Simulation summary

Compound, Method, Remark, Result
amorphous ZrSiO₄ (a-ZrSiO₄), HSE06 on r²SCAN+rVV10 cells, a learned potential made the glass, computed bandgap including band-tail states 5.51 eV
amorphous In-Ta-O (In:Ta = 5:1), DD-RSH-CAM (Thomas-Fermi range), "a learned potential made the glass; not checked against measurements; this method's gaps are too wide, to judge by measurements on In-Ga-Zn oxides; larger cells give narrower gaps", computed bandgap with tail states included 3.98 eV